Simulation summary

compound	system	functional	remark	result
a free-standing (011) film of 6 cation layers cut from polar orthorhombic (Pca21) Hf0.5Zr0.5O2	polar axis c, Hf and Zr in alternate planes, bare	r2SCAN+rVV10	this method missed its lab check; it may have no barrier to the lower form; only metastable	relative change in interlayer spacing from the bulk value for cation layers 1 and 2 (layer 1 at the positive face of the polarisation) -11.9 %; relative change in interlayer spacing from the bulk value for cation layers 2 and 3 (layer 1 at the positive face of the polarisation) 4.4 %; relative change in interlayer spacing from the bulk value for cation layers 3 and 4 (layer 1 at the positive face of the polarisation) -3.9 %; relative change in interlayer spacing from the bulk value for cation layers 4 and 5 (layer 1 at the positive face of the polarisation) 10.7 %; relative change in interlayer spacing from the bulk value for cation layers 5 and 6 (layer 1 at the positive face of the polarisation) -15.8 %
isolated slab with 5 metal-atom layers built from bulk P42/nmc ZrO2 in the (101) orientation	indexed with a = 3.6 Å, b = 3.6 Å, c = 5.2 Å, O adatoms in a peroxo configuration, 1 per 45 Å² cell on each face	r2SCAN+rVV10	not checked against measurements	interlayer relaxation between cation layers 1 and 2 relative to the bulk (numbered from the surface, averaged over both faces) -1.8 %; interlayer relaxation between cation layers 2 and 3 relative to the bulk (numbered from the surface, averaged over both faces) -0.2 %